Computed values

Compound  Case  Method  Remark  Result
a-InGaZnO4 (cooling rate 270 K/ps)  O atom (neighbours Ga at 1.86 Å (which has 4 O), In at 2.08 Å (5 O), Zn at 2.24 Å (6 O), In at 2.30 Å (4 O); 3.53 Å from the defect) at an O vacancy holding one H (charge -1; as H on metal; the missing O was bonded to 2 In, 1 Ga and 1 Zn; nearest metals In at 1.9 Å, Ga at 1.9 Å, Zn at 2.0 Å, In at 2.7 Å and Ga at 3.6 Å)  r2SCAN  such values missed their lab check; a learned potential made the glass; it may ionize in a larger cell; metals trap two of the electrons, and in HSE06 such forms are almost never as stable as charge +1  NQCC C_Q for ¹⁷O -3.05 MHz; electric field gradient asymmetry parameter 0.34
the gas-phase dissociative electron attachment e⁻ + SiHFCl2 → SiHFCl⁻ + Cl  -  r2SCAN-D4//ωB97X-D3(BJ)  not checked against measurements  thermochemical threshold at 0 K 2.91 eV
gaseous SnMe2(NMe2)  name: (dimethylamido)dimethyltin  ωB97X-D3(BJ)  -  ZPVE 4.183 eV
gas-phase dissociative ionization e⁻ + AlMe2(CH2tBu) → AlMe(CH2tBu) + CH3⁺ + 2 e⁻  -  PBE0-D3(BJ)//ωB97X-D3(BJ)  not checked against measurements  thermochemical threshold at 0 K 13.34 eV
amorphous In-Ga oxide (In:Ga = 1:5)  In atom (neighbours O at 2.08, 2.09, 2.13, 2.18 and 2.20 Å; nearest metal Ga at 2.88 Å; 2.38 Å from the defect) at an O vacancy (charge +2; the missing O was bonded to 1 In and 2 Ga; nearest metals Ga at 2.0 Å, In at 2.4 Å, Ga at 2.5 Å, Ga at 3.4 Å and Ga at 3.7 Å)  r2SCAN  not checked against measurements; a learned potential made the glass; the structure isn't a minimum in HSE06; includes a lasting rearrangement of the glass; without the cell's charged background, about 0.2 eV higher per unit of positive charge; with the core hole its sign may differ  initial-state In 1s core-level binding energy shift relative to the In average in the defect-free film 0.63 eV; In 1s BE shift (initial state only, same atom, defective minus pristine) 0.55 eV
Cu2O(100) with 5.6 bridging OH per nm² (a model of copper's native oxide)  reaction C4H9S* + H2 → BuSH + H* at a full inhibitor layer of butanethiol (bound by BuSH + OH* → C4H9S* + H2O; 5.6 per nm²), 1.43 nm² cell  r2SCAN+rVV10  -  q_B(reacting S, TS) from Bader charge analysis -0.31 e
gas-phase dissociative ionization e⁻ + TeCl(OEt) → TeCl + OEt⁺ (rearranged) + 2 e⁻  -  PBE0-D3(BJ)//ωB97X-D3(BJ)  not checked against measurements  thermochemical threshold at 0 K 8.48 eV
gas-phase dissociative ionization e⁻ + HfCl2(NMe2)2 → HfCl2(NMe2) + NMe2⁺ + 2 e⁻  -  PBE0-D3(BJ)//ωB97X-D3(BJ)  not checked against measurements; a ground state's spin is unsure; the ion is taken intact, though it has a lower isomer  thermochemical threshold at 0 K 12.70 eV